HSE gives a Ge_{Si} center in a-O0.6667Si0.3333 (remark: this method missed its lab check; a learned potential made the glass; HSE06 spreads holes too much in silica; often inside a band) a standard deviation over sites of the vertical level above valence band (charge -1 to -2) of 0.11 eV.
r²SCAN gives a-In0.57Sn0.43O1.715 (remark: a learned potential made the glass) a static dielectric constant of 15.850.
r²SCAN+rVV10 gives amorphous Si80Ca20 oxynitride with 44% N (remark: a learned potential made the glass) an electronic dielectric constant of 3.12 and a static dielectric constant of 7.75.
r²SCAN with HSE06's shift predicts that a-Ga22Sb36Te42 (remark: a learned potential made the glass) has a refractive index at 1550 nm of 4.530.
a learned potential predicts that a-Si0.75Al0.25O1.875 has a density of 2.287 g/cm³, a number density of 68.502 atoms/nm³ and a mean coordination of the cations of 4.022.
r²SCAN+rVV10 gives a-Si0.82Na0.12Ca0.06O1.76 (remark: a learned potential made the glass) a harmonic heat capacity (500 K) of 0.973 J/(g K) and a harmonic heat capacity (600 K) of 1.03 J/(g K).
r²SCAN+rVV10 predicts that amorphous Ge21Te51Se28 (remark: a learned potential made the glass; this method failed its lab check; its conductivities tend to be low) has a Allen-Feldman thermal conductivity at 300 K of 0.124 W/(m K) and a thermal diffusivity at 300 K of 0.106 mm²/s.
r²SCAN+rVV10 predicts that a-Al0.54Na0.25P0.11Si0.1O1.41 (remark: a learned potential made the glass) has a harmonic heat capacity (100 K) of 0.307 J/(g K), a harmonic heat capacity (150 K) of 0.473 J/(g K), a harmonic heat capacity (200 K) of 0.608 J/(g K), a harmonic heat capacity (250 K) of 0.719 J/(g K), a harmonic heat capacity (300 K) of 0.807 J/(g K) and a harmonic heat capacity (400 K) of 0.934 J/(g K).
r²SCAN gives a-Si0.41Ta0.36Mg0.23OxNy (N/(N+O) = 0.07) (remark: a learned potential made the glass) a formation energy of -2.781 eV/atom.
r²SCAN+rVV10 gives a-Ge5Sb33Te62 (remark: a learned potential made the glass; this method failed its lab check; its conductivities tend to be low) a Allen-Feldman thermal conductivity (100 K) of 0.149 W/(m K), a Allen-Feldman thermal conductivity (150 K) of 0.155 W/(m K), a Allen-Feldman thermal conductivity (200 K) of 0.158 W/(m K), a Allen-Feldman thermal conductivity (250 K) of 0.159 W/(m K), a Allen-Feldman thermal conductivity (400 K) of 0.160 W/(m K) and a Allen-Feldman thermal conductivity (500 K) of 0.161 W/(m K).
r²SCAN+rVV10 predicts that a-Nb0.78Ga0.15Ti0.07O2.315 (remark: a learned potential made the glass; the cells have voids) has an electronic dielectric constant of 4.49 and a static dielectric constant of 22.8.
r²SCAN+rVV10 gives amorphous Si68Ca32 oxynitride with 23% N (remark: a learned potential made the glass; this method failed its lab check; its conductivities tend to be low) a Allen-Feldman thermal conductivity at 300 K of 0.890 W/(m K) and a thermal diffusivity at 300 K of 0.452 mm²/s.
r²SCAN predicts that a-Fe0.6Ge0.4 (remark: a learned potential made the glass; some cells are partly ordered; this method failed its lab check) has a vibrational thermal conductivity at 300 K of 0.78 W/(m K).
r²SCAN+rVV10 gives amorphous Ge16Sb16Se68 (remark: a learned potential made the glass) an electronic dielectric constant of 7.62 and a static dielectric constant of 12.7.
r²SCAN+rVV10 gives a-Ge36Se22Te42 (remark: a learned potential made the glass; this method failed its lab check; its conductivities tend to be low) a Allen-Feldman thermal conductivity at 300 K of 0.135 W/(m K) and a thermal diffusivity at 300 K of 0.108 mm²/s.
r²SCAN+rVV10 predicts that amorphous Si50La39P11 oxide (remark: a learned potential made the glass; this method failed its lab check; its conductivities tend to be low) has a Allen-Feldman thermal conductivity (600 K) of 0.681 W/(m K).